compound & case & method & WBI of the Y–O bond to the leaving group & IAO charge on the central Y atom [e] & IAO atomic charge on the departing O atom [e] & Y-Cl WBO (newly formed bond) \\
\hline
intermediate state in Y-O bond cleavage by HCl(aq) in Y$_2$O$_3$ modeled as the cluster Y(OH)$_2$(H$_2$O)-OY(OH)$_2$(H$_2$O) & 3 further explicit waters, etchant at 1 mol/L, its parts already together, a path on which the metal first binds the new group; at this point: with the bond whole and a new group other than water on the metal & ωB97M-V/SMD//B3LYP-D4 & 0.48 & 1.39 & -0.83 & 0.71 \\